First-principles data

## Fdd2 PtF4(100) on P4/nmm PbClF(001)
r²SCAN+rVV10 with HSE06 band edges results
valence offset (film less substrate): -0.900 eV
conduction offset (film less substrate): -1.88 eV

## MgF₂(100) on a KAs(001) substrate
r²SCAN+rVV10 with HSE06 band edges results
valence offset (film less substrate): -8.12 eV
conduction offset (film less substrate): 0.170 eV

## CuInS₂(110) on a K₂O(110) substrate
r²SCAN+rVV10 with HSE06 band edges results
valence offset (film less substrate): 0.332 eV
conduction offset (film less substrate): -1.70 eV

## InSb(110) on a Sr₄P₂O(001) substrate
r²SCAN+rVV10 with HSE06 band edges results
valence offset (film less substrate): 0.795 eV
conduction offset (film less substrate): -1.02 eV

## MgBr₂(0001) on a BAs(110) substrate
r²SCAN+rVV10 with HSE06 band edges results
valence offset (film less substrate): -2.58 eV
conduction offset (film less substrate): 1.13 eV

## NaTmS₂(10-14) on a CuGaS₂(110) substrate
r²SCAN+rVV10 with HSE06 band edges results
remark: 4f levels left out
valence offset (film less substrate): -1.36 eV
conduction offset (film less substrate): -0.380 eV

## Si₂CN₄(100) on a cubic HfO₂(110) substrate
r²SCAN+rVV10 with HSE06 band edges results
valence offset (film less substrate): 0.744 eV
conduction offset (film less substrate): 1.08 eV

## Tl₂PtCl₆(100) on a La₂SiO₅(010) substrate
r²SCAN+rVV10 with HSE06 band edges results
valence offset (film less substrate): -0.0360 eV
conduction offset (film less substrate): -3.72 eV